DFT results

DFT-HSE06 gives tantalum on the hafnium site adjacent to lanthanum on the zirconium site in ordered Hf0.5Zr0.5O2 in Pc (polar orthorhombic phase, Hf and Zr in alternate (001) planes, charge +1, spin 1/2, about C1 symmetry, nucleus: O with 1 O at 2.07 Å, 1 Hf at 2.08 Å, 1 Zr at 2.12 Å and 1 La at 2.32 Å, with the most spin) (remark: a lower, rearranged state exists) a ¹⁷O A-tensor eigenvalue of smallest magnitude of 25.6 MHz, an oxygen-17 hyperfine interaction tensor eigenvalue with the middle absolute value of 26.5 MHz, an oxygen-17 hyperfine interaction tensor eigenvalue farthest from zero of -234 MHz and a core correction A1c to the ¹⁷O Fermi-contact hyperfine coupling of 74.4 MHz.
DFT-HSE06 gives silicon on the aluminum site adjacent to gallium on the aluminum site in alpha-Al2O3 in R-3c (charge 0, spin 1/2, about C3 symmetry, nucleus: O with 4 Al at 1.86 to 2.00 Å, 3.09 Å from the atom with the most spin, mean of 3 alike) (remark: this charge is never the stable one) a ¹⁷O A-tensor eigenvalue of smallest magnitude of -6.87 MHz, an oxygen-17 hyperfine interaction tensor eigenvalue with the middle absolute value of -6.90 MHz, an oxygen-17 hyperfine interaction tensor eigenvalue farthest from zero of -8.72 MHz and a core correction A1c to the ¹⁷O Fermi-contact hyperfine coupling of 0.13 MHz.
DFT-HSE06 gives lanthanum on the hafnium site adjacent to carbon on the oxygen site in polar orthorhombic HfO2 in Pca21 (charge 0, spin 1/2, on the O site with 4 Hf at a mean 2.18 Å, about C1 symmetry, nucleus: O with 4 Hf at 2.13 to 2.40 Å, 2.52 Å from the atom with the most spin) (remark: the electron may be partly the host's own) a ¹⁷O A-tensor eigenvalue of smallest magnitude of -15.1 MHz, an oxygen-17 hyperfine interaction tensor eigenvalue with the middle absolute value of -15.3 MHz, an oxygen-17 hyperfine interaction tensor eigenvalue farthest from zero of -38.4 MHz and a core correction A1c to the ¹⁷O Fermi-contact hyperfine coupling of 6.00 MHz.
DFT-HSE06 gives Cl on O's site next to Mg on Ga's site in β-Ga2O3 in C2/m (charge +1, spin 1/2, on the O site with 3 Ga at a mean 1.91 Å and the Ga site with 6 O at a mean 2.00 Å, about C1 symmetry, nucleus: O with 2 Ga at 1.82 Å and 1 Mg at 1.95 Å, 2.82 Å from the atom with the most spin) a ¹⁷O A-tensor eigenvalue of smallest magnitude of -0.68 MHz, an oxygen-17 hyperfine interaction tensor eigenvalue with the middle absolute value of -0.83 MHz, an oxygen-17 hyperfine interaction tensor eigenvalue farthest from zero of -18.8 MHz and a core correction A1c to the ¹⁷O Fermi-contact hyperfine coupling of 4.78 MHz.
DFT-HSE06 gives copper on the tin site in rutile O2Sn in P42/mnm (charge 0, spin 3/2, about C2v symmetry, nucleus: O with 1 Cu at 2.01 Å and 2 Sn at 2.05 Å, 2.01 Å from the atom with the most spin, mean of 4 alike) (remark: the ground state is unsure) a ¹⁷O A-tensor eigenvalue of smallest magnitude of -11.0 MHz, an oxygen-17 hyperfine interaction tensor eigenvalue with the middle absolute value of -13.5 MHz, an oxygen-17 hyperfine interaction tensor eigenvalue farthest from zero of -37.1 MHz and a core correction A1c to the ¹⁷O Fermi-contact hyperfine coupling of 7.67 MHz.
DFT-HSE06 gives yttrium on the germanium site in quartz-type GeO2 (charge +1, spin 1, about C1 symmetry, nucleus: O with 1 Ge at 1.81 Å and 1 Y at 2.44 Å, 2.91 Å from the atom with the most spin) (remark: a lower, rearranged state exists; the ground state is unsure) a ¹⁷O A-tensor eigenvalue of smallest magnitude of 43.5 MHz, an oxygen-17 hyperfine interaction tensor eigenvalue with the middle absolute value of 45.1 MHz, an oxygen-17 hyperfine interaction tensor eigenvalue farthest from zero of -159 MHz and a core correction A1c to the ¹⁷O Fermi-contact hyperfine coupling of 57.5 MHz.
DFT-HSE06 gives palladium on the zirconium site in monoclinic O2Zr (charge +2, spin 1, about C1 symmetry, nucleus: O with 3 Zr at 2.17 to 2.25 Å, 2.61 Å from the atom with the most spin) (remark: a lower, rearranged state exists) a ¹⁷O A-tensor eigenvalue of smallest magnitude of 37.2 MHz, an oxygen-17 hyperfine interaction tensor eigenvalue with the middle absolute value of 37.8 MHz, an oxygen-17 hyperfine interaction tensor eigenvalue farthest from zero of -148 MHz and a core correction A1c to the ¹⁷O Fermi-contact hyperfine coupling of 52.9 MHz.
DFT-HSE06 predicts that Al on Y's site next to Ca on Y's site in cubic Y2O3 in Ia-3 (charge 0, spin 1/2, on the Y site with 6 O at a mean 2.28 Å and the Y site with 6 O at a mean 2.28 Å, about C1 symmetry, nucleus: O with 2 Y at 2.22 to 2.28 Å and 1 Ca at 2.37 Å, with the most spin) (remark: a lower, rearranged state exists) has a ¹⁷O A-tensor eigenvalue of smallest magnitude of 79.6 MHz, an oxygen-17 hyperfine interaction tensor eigenvalue with the middle absolute value of 81.1 MHz, an oxygen-17 hyperfine interaction tensor eigenvalue farthest from zero of -285 MHz and a core correction A1c to the ¹⁷O Fermi-contact hyperfine coupling of 104 MHz.
DFT-HSE06 predicts that platinum on the titanium site in tetragonal O3SrTi (charge +1, spin 1/2, about C1 symmetry, nucleus: O with 1 Pt at 1.94 Å, 1 Ti at 2.04 Å and 3 Sr at 2.66 to 2.78 Å, 1.94 Å from the atom with the most spin) (remark: some of the distortion may be the host's own) has a ¹⁷O A-tensor eigenvalue of smallest magnitude of 10.1 MHz, an oxygen-17 hyperfine interaction tensor eigenvalue with the middle absolute value of 11.3 MHz, an oxygen-17 hyperfine interaction tensor eigenvalue farthest from zero of -47.8 MHz and a core correction A1c to the ¹⁷O Fermi-contact hyperfine coupling of 15.8 MHz.
DFT-HSE06 gives Cu on Zn's site next to Li on Zn's site in wurtzite ZnO in P63mc (charge 0, spin 1, about Cs symmetry, nucleus: O with 1 Cu at 1.85 Å, 2 Zn at 1.97 Å and 1 Li at 2.17 Å, 1.85 Å from the atom with the most spin) a ¹⁷O A-tensor eigenvalue of smallest magnitude of -0.77 MHz, an oxygen-17 hyperfine interaction tensor eigenvalue with the middle absolute value of 8.34 MHz, an oxygen-17 hyperfine interaction tensor eigenvalue farthest from zero of -62.1 MHz and a core correction A1c to the ¹⁷O Fermi-contact hyperfine coupling of 22.6 MHz.
DFT-HSE06 gives palladium on the magnesium site in MgO in Fm-3m (charge +1, spin 1/2, about D4h symmetry, nucleus: O with 1 Pd at 2.05 Å and 5 Mg at 2.12 to 2.19 Å, 2.05 Å from the atom with the most spin, mean of 4 alike) a ¹⁷O A-tensor eigenvalue of smallest magnitude of -8.68 MHz, an oxygen-17 hyperfine interaction tensor eigenvalue with the middle absolute value of -8.77 MHz, an oxygen-17 hyperfine interaction tensor eigenvalue farthest from zero of -20.5 MHz and a core correction A1c to the ¹⁷O Fermi-contact hyperfine coupling of 2.35 MHz.
DFT-HSE06 predicts that iron on the lanthanum site in hexagonal La2O3 in P-3m1 (charge +2, spin 7/2, about Cs symmetry, nucleus: O with 1 Fe at 1.91 Å and 3 La at 2.61 to 2.85 Å, 1.91 Å from the atom with the most spin) has a ¹⁷O A-tensor eigenvalue of smallest magnitude of -8.70 MHz, an oxygen-17 hyperfine interaction tensor eigenvalue with the middle absolute value of -13.4 MHz, an oxygen-17 hyperfine interaction tensor eigenvalue farthest from zero of -16.7 MHz and a core correction A1c to the ¹⁷O Fermi-contact hyperfine coupling of 8.79 MHz.
DFT-HSE06 gives Ga on Si's site next to interstitial Na in alpha-quartz SiO2 in P3221 (charge +1, spin 1/2, about C1 symmetry, nucleus: O with 2 Si at 1.59 to 1.62 Å, 2.61 Å from the atom with the most spin) (remark: HSE06, which gave the structure, may spread the hole too far) a ¹⁷O A-tensor eigenvalue of smallest magnitude of 4.02 MHz, an oxygen-17 hyperfine interaction tensor eigenvalue with the middle absolute value of 4.32 MHz, an oxygen-17 hyperfine interaction tensor eigenvalue farthest from zero of -10.8 MHz and a core correction A1c to the ¹⁷O Fermi-contact hyperfine coupling of 3.91 MHz.
DFT-HSE06 gives zinc on the indium site adjacent to fluorine on the oxygen site in bixbyite In2O3 in Ia-3 (charge +1, spin 1/2, on the In site with 6 O at a mean 2.19 Å, about C1 symmetry, nucleus: O with 1 Zn at 2.05 Å and 3 In at 2.24 to 2.39 Å, 2.57 Å from the atom with the most spin) a ¹⁷O A-tensor eigenvalue of smallest magnitude of 20.5 MHz, an oxygen-17 hyperfine interaction tensor eigenvalue with the middle absolute value of 21.1 MHz, an oxygen-17 hyperfine interaction tensor eigenvalue farthest from zero of -178 MHz and a core correction A1c to the ¹⁷O Fermi-contact hyperfine coupling of 58.4 MHz.